Computed values

1. Nb$_{2}$Co$_{3}$Rh$_{3}$ (Pmmm): r²SCAN Curie temperature T$_{C}$ 286 K
2. orthorhombic bismuth metasilicate (Cmc2$_{1}$), substitutional As on the Si site, defect formation energy minimized over growth conditions: r2SCAN with HSE06 band edges formation energy (E$_{F}$ = E$_{g}$/2) 0.45 eV
3. Rb$_{6}$HgF$_{12}$ (R$\bar{3}$): HSE computed E$_{g}$ 0.89 eV
4. La$_{2}$AuGa$_{3}$ (Fmmm), 197Au Mössbauer parameters: r²SCAN quadrupole splitting ΔE$_{Q}$ of Au 5.37 mm/s, gold electric field gradient (V$_{zz}$) 50.6 ×10²¹ V/m², EFG asymmetry parameter η at the Au site 0.02
5. Cu$_{2}$WO$_{4}$ (P$\bar{1}$), T/K = 300: r²SCAN 4ph percentage of the scattering rate of heat-carrying modes 13
6. melt-quenched amorphous Al$_{0.2857}$Mg$_{0.1429}$O$_{0.5714}$, substitutional Cr on the Mg site: HSE (remark: this method missed its lab check; a learned potential made the glass) SD of vertical charge transition level from E$_{VBM}$ across defect sites (q: +3 → +2) 1.08 eV, SD of vertical charge transition level from E$_{VBM}$ across defect sites (q: +2 → +1) 0.58 eV, SD of vertical charge transition level from E$_{VBM}$ across defect sites (q: +1 → 0) 0.67 eV, SD of vertical charge transition level from E$_{VBM}$ across defect sites (q: 0 → +1) 0.52 eV, SD of vertical charge transition level from E$_{VBM}$ across defect sites (q: -1 → 0) 0.18 eV
7. La$_{6}$SiN$_{4}$ (Cmcm): r²SCAN silicon electric field gradient (V$_{zz}$) 1.99 ×10²¹ V/m², EFG asymmetry parameter η at the Si site 0.41
8. cubic SiGe (110)/cubic ZnS (110) junction: r2SCAN+rVV10 (remark: not checked against measurements) electron barrier from ZnS into SiGe -0.14 eV
9. Y$_{4}$N$_{2}$S (C2/m): r²SCAN d$_{NN}$(Y–N) 2.37 Å, d$_{NN}$(Y–S) 2.71 Å
10. MnPd4 (I4/m): r2SCAN + spin-orbit coupling magnetocrystalline anisotropy energy per unit volume 0.18 MJ/m³, magnetocrystalline energy 0.085 meV per magnetic atom
11. MnCuAu2 (P4/mmm): r2SCAN + spin-orbit coupling Mn orbital magnetic moment (spin quantization axis along c) 0.014 μB, orbital moment of Mn for a-axis magnetisation -0.006 μB
12. Mn$_{4}$AuGeN$_{2}$ (P$\bar{6}$m2): r²SCAN EFG asymmetry parameter η at the N site 0.67
13. Cu2HgSnTe2Se2 (C2): r2SCAN+rVV10 mercury electric field gradient (V$_{zz}$) -3.91 ×10²¹ V/m², EFG asymmetry parameter η at the Hg site 0.58
14. BaAu2Ga5 (Immm): r²SCAN absolute value of the nuclear quadrupole coupling constant of gold 104 MHz, maximum gold nuclear quadrupole resonance (NQR) frequency 52.3 MHz
15. Ba4Pd2Zn3 (C2/m): r²SCAN energy above the convex hull 64 meV per atom, total DOS at the Fermi energy 0.62 per eV per atom, band value of the electronic specific heat coefficient 13.14 mJ/(mol K²)
16. Co$_{3}$Pt$_{13}$ (Amm2): r2SCAN + spin-orbit coupling magnetocrystalline anisotropy energy per unit volume 1.19 MJ/m³, magnetocrystalline energy 0.59 meV per magnetic atom, anisotropy field 5.2 T, dimensionless magnetic hardness (κ) 2.11, upper bound on (BH)_max 67 kJ/m³
17. Y$_{2}$GaGe (P2$_{1}$/m): r²SCAN unscreened plasma frequency 2.50 eV, root-mean-square Fermi velocity 4.02 ×10⁵ m/s, ρ$_{0}$ × λ 33.8 ×10⁻¹⁶ Ω m², min. plasma freq. 1.05 eV, maximum plasma frequency 3.96 eV, ρλ product along the best axis 13.8 ×10⁻¹⁶ Ω m²
18. HgZnF$_{5}$ (C2/c): r²SCAN mercury electric field gradient (V$_{zz}$) 1.80 ×10²¹ V/m², EFG asymmetry parameter η at the Hg site 0.47, absolute value of the nuclear quadrupole coupling constant of mercury 16.9 MHz, maximum mercury nuclear quadrupole resonance (NQR) frequency 8.73 MHz
19. CoAuSe$_{4}$ (P2/m): r²SCAN gold electric field gradient (V$_{zz}$) 24.1 ×10²¹ V/m², EFG asymmetry parameter η at the Au site 0.29
20. cubic In$_{2}$O$_{3}$ (100) on a trigonal SiO$_{2}$ (01$\bar{1}$1) substrate: r2SCAN+rVV10 W$_{sep}$ 1.59 J/m^2, interface dipole Δ 1.59 eV
21. NbFeSi (Pnma): r2SCAN + spin-orbit coupling magnetocrystalline anisotropy energy per unit volume 0.26 MJ/m³, magnetocrystalline energy 0.068 meV per magnetic atom
22. Y$_{5}$Zn$_{2}$In (I4/mcm): r²SCAN number of electrons outside the atoms per formula unit 0.11
23. I4mm Pb2ZrTiO6(110) [perovskite (100)] on F-43m ZnSe(100): r2SCAN+rVV10 interface dipole Δ -0.70 eV
24. EuTl$_{2}$ (P6$_{3}$/mmc): r2SCAN+U Weiss temperature -29 K
25. eulytite-type Bi$_{4}$Ge$_{3}$O$_{12}$ (110) on a rhombohedral ZnTiO$_{3}$ (10$\bar{1}$4) substrate: r2SCAN+rVV10 W$_{sep}$ 0.97 J/m^2, interface dipole Δ -0.53 eV
26. antiperovskite K$_{3}$OI, native O interstitial: r2SCAN+rVV10 with HSE06 band edges (remark: further charges may be stable) (2-/0) transition level above the valence band 2.08 eV, (2-/0) transition level below the conduction band 0.29 eV
27. AgSn$_{4}$(PO$_{4}$)$_{6}$ (P$\bar{1}$), T/K = 300: r²SCAN grain-interior phonon thermal conductivity parallel to a at 100 nm grain size 1.4 W m⁻¹ K⁻¹, b-axis κ$_{ph}$ within one 100 nm crystallite 1.4 W m⁻¹ K⁻¹, lattice thermal conductivity along the c axis within a single 100 nm grain 1.6 W m⁻¹ K⁻¹
28. epsilon-Cu$_{15}$Si$_{4}$: r²SCAN energy of the lowest plasmon mode 17.16 eV
29. KAuTe$_{3}$ (C2/c): r2SCAN+rVV10 shifted to the HSE06 gap absorption coefficient at 589 nm from direct transitions 33 per μm
30. Ca$_{3}$Pt$_{2}$Ga$_{2}$ (Pbcm): r²SCAN platinum electric field gradient (V$_{zz}$) 31.5 ×10²¹ V/m², EFG asymmetry parameter η at the Pt site 0.60
31. Ca$_{8}$In$_{2}$Bi (Immm): r²SCAN absolute value of the nuclear quadrupole coupling constant of bismuth 278 MHz, maximum bismuth nuclear quadrupole resonance (NQR) frequency 42.7 MHz
32. chalcopyrite copper aluminum selenide, geometry: r2SCAN: G₀W₀@HSE06 computed E$_{g}$ 2.77 eV [lab value: band gap = 2.67 eV (direct)]